Simulation summary

| Crystal | Space group | System | Method | Remark | Result | experimental value |
|---|---|---|---|---|---|---|
| orthorhombic Pt3Al | #65 | - | HSE03 | - | density of states within about 0.2 eV of the Fermi level 0.302 states/eV per atom; mean Fermi velocity 6.430 10⁵ m/s | - |
| cubic TiPtPb | #216 | - | EAM (force field) | - | bulk modulus 104 GPa | - |
| trigonal Pb5CdSe3Te3 | #156 | -4.5% biaxial strain in the (11-20) plane, other dimensions held | hybrid DFT (HSE06) | - | mean distance to the nearest neighbour 2.941 Å; shortest distance from Pb to its first shell of neighbours 2.923 Å; longest distance from Pb to its first shell of neighbours 3.154 Å | - |
| trigonal In5Ga3Te4Se4 | #156 | - | HSE06+D3 | - | lattice constant a 4.067 Å; density 5.413 g/cm³; mean distance to the nearest neighbour 2.654 Å; shortest distance from Ga to its first shell of neighbours 2.560 Å; longest distance from Ga to its first shell of neighbours 2.665 Å | - |
| hexagonal Ru3GaGe2 | #187 | - | DFT (PBEsol) | - | volume 16 Å³ per atom | - |
| rhombohedral SrNiH6 | #166 | - | DFT (PBEsol) | - | electron effective mass 0.39 electron masses | - |
| trigonal RuRh2Al3 | #164 | - | DFT (PBEsol) | - | bulk modulus 217 GPa | - |
| InAlSe2 | I-42d | at 1 GPa | mTASK | - | computed band gap 2.5 eV | - |
| TiO2 | P63/mmc | - | DFT (r2SCAN) | doubtful | hole mass (harmonic mean over directions) 1.478 m_e | TiO2 (anatase, I41/amd): hole mass = 0.8 m_e (298 K) |
| monoclinic Cs2PbHfSe4 | #10 | - | r2SCANh | - | computed smallest direct gap 1.493 eV | - |
| layered hexagonal MgMoN2 | - | -0.5% uniaxial strain along [11-20] | hybrid DFT (HSE06) | - | mean transverse strain 0.100 % | - |
| orthorhombic YCd2 | #63 | - | rVV10 | doubtful: it includes the strain energy of another functional's geometry | formation energy -0.3 eV per atom | - |
| tetragonal Li2Cu2O3 | #141 | - | MACE-MPA-0 (machine-learned potential) | without LO-TO splitting | highest zone-center phonon 673 cm⁻¹ | - |
| trigonal Nb2MoSe4Te2 | #156 | -1% uniaxial strain along [1-100] | r2SCAN+rVV10 | - | volume 24 Å³ per atom | - |
| rhombohedral ScZn3AlO6 | #160 | - | evGW0@r2SCAN | - | computed band gap 4.5 eV | - |
| La2AsBi | Imma | - | PET-OMAD-S (machine-learned potential) | - | transverse speed of sound in a polycrystal 1.418 km/s; elastic Debye temperature 149.4 K | - |